{"formula": "Ac1 La2 Nb2 O12 Ta1", "sg": "Cc", "xc": "r2SCAN", "shear modulus of elasticity [GPa]": 61, "E [GPa]": 159}
{"formula": "Ba2 Mn2 O13 P1 Si2 Ti1", "sg": "P-1", "xc": "r2SCAN+U", "shear modulus of elasticity [GPa]": 40, "E [GPa]": 103}